Formula & Symmetry & System & Method & Remark & Result \\
\hline
trigonal O$_{2}$Si(0001) & P3$_{1}$21 & α-quartz structure, 16.2 Å slab, cut between atomic planes 0.54 Å apart, with O outermost on both sides, reconstructed in a cell of 4.91 × 8.51 Å & r2SCAN & may depend on the slab's thickness; the slab may have begun to change phase, so it may depend on the thickness; on a k-mesh that may miss the band edges & computed slab bandgap with surface states 6.60 eV \\
cubic InP & F$\bar{4}$3m & decohesion at a (110) layer of interstitial hydrogen atoms, hydrogen at 4.05 atoms/nm² or 1 per planar primitive cell, neutral supercell, cleavage through a 2.09 Å gap between atomic planes exposing In and P on both sides, H on the relaxed post-cleave surface & r2SCAN & on a k-mesh that may miss the band edges & computed slab bandgap with surface states 0.45 eV \\
fluorine-modified silicon (100) (starting surface: clean, p(2×2) asymmetric dimers, amount added: 13.5 atoms/nm²) & - & recoil ejection of SiF3 from the surface, SiF$_{3}$ with 1 Si-Si bond to the surface given a translational kick straight out along the normal, its Si starting 1.24 Å under the highest atom, in a 1.18 nm² cell at 0 K & r2SCAN & on a coarse k-mesh that may miss the band edges & computed pre-kick E$_{gap}$ of the slab 1.86 eV \\